Calculated properties

r2SCAN with HSE06 band edges run on Sr3GeO5 [P4/ncc, No. 130], H_i, at the allowed chemical potentials that minimize its formation energy finished: formation energy with the Fermi level at midgap = 0.21 eV
r2SCAN with HSE06 band edges run on ordered BeTe0.6Se0.4 [I-4m2, No. 119] finished: p-type pinning level above the valence band edge = -0.84 eV, n-type pinning energy below the conduction band minimum = 0.55 eV